First-principles data

TaCo2In [Fm-3m], on the lattice of TaRu2In by r2SCAN meta-GGA (remark: without LO-TO splitting) → highest zone-center phonon 178 cm⁻¹